Calculated properties

According to r2SCAN, SnAgYSr (F-43m) has a wavelength (dip in reflectance) of 680 nm and a reflectance (dip in reflectance) of 46 %.
According to r2SCAN, CoMg2Sc (P4mm) has a wavelength (dip in reflectance) of 630 nm and a reflectance (dip in reflectance) of 50 %.
At the r2SCAN level, IrMnY (Imma) shows a wavelength (dip in reflectance) of 490 nm and a reflectance (dip in reflectance) of 47 %.
At the r2SCAN level, CaMgZnAl (F-43m) shows a wavelength (dip in reflectance) of 460 nm and a reflectance (dip in reflectance) of 55 %.
At the r2SCAN level, Al9Au2Ba3 (Immm) shows a wavelength (dip in reflectance) of 720 nm and a reflectance (dip in reflectance) of 53 %.
According to r2SCAN, ZnSrSi (P-6m2) has a wavelength (dip in reflectance) of 460 nm and a reflectance (dip in reflectance) of 25 %.
At the r2SCAN level, HfMg (P-3m1) shows a wavelength (dip in reflectance) of 440 nm and a reflectance (dip in reflectance) of 58 %.
At the r2SCAN level, In3MoHf4 (P4/mmm) shows a wavelength (dip in reflectance) of 470 nm and a reflectance (dip in reflectance) of 51 %.